Formula  Space group  Method  Calculated band gap Eg [eV]
BaAg2In5  Immm  r2SCAN  0.00